Al₆Ge₄La₂Pt in R3̄m
functional: r²SCAN
magnetization M: 0.00 Bohr magnetons per atom

Hf5Ge4 in P21/c
functional: r²SCAN
magnetization M: 0.00 Bohr magnetons per atom

mullite-type Bi₂Fe₄O₉
functional: r2SCAN+U
magnetization M: 0.00 Bohr magnetons per atom

Ni₂O₃ in R3̄c
functional: r²SCAN
magnetization M: 0.40 Bohr magnetons per atom

AcAl₈Fe₄ in I4/mmm
functional: r²SCAN
magnetization M: 0.00 Bohr magnetons per atom

sinoite (N₂OSi₂)
functional: GGA-PBEsol
magnetization M: 0.00 Bohr magnetons per atom

B₂Ru₂Si in Cmmm
functional: r²SCAN
magnetization M: 0.00 Bohr magnetons per atom

In₂Se₄Sn in C2/m
functional: rev-vdW-DF2
magnetization M: 0.00 Bohr magnetons per atom

ScSi2 in Cmmm
functional: r²SCAN
magnetization M: 0.00 Bohr magnetons per atom

NiScY in P2₁/m
functional: r²SCAN
magnetization M: 0.00 Bohr magnetons per atom

ReZr₅ in C2/m
functional: r²SCAN
magnetization M: 0.00 Bohr magnetons per atom

FeO₃Tb in Pnma
functional: r2SCAN+U
remark: 4f moments left out
magnetization M: 0.00 Bohr magnetons per atom

Ho₃O₂Se in P3̄m1
functional: r²SCAN
remark: 4f moments left out
magnetization M: 0.00 Bohr magnetons per atom

CuRu₄Ta₃ in Im3̄m
functional: r²SCAN
magnetization M: 0.00 Bohr magnetons per atom

Ag3In(PO4)2 in C2/m
functional: r2SCAN+rVV10
magnetization M: 0.00 Bohr magnetons per atom

BaPt in P6₃/mmc
functional: r2SCAN+rVV10
magnetization M: 0.00 Bohr magnetons per atom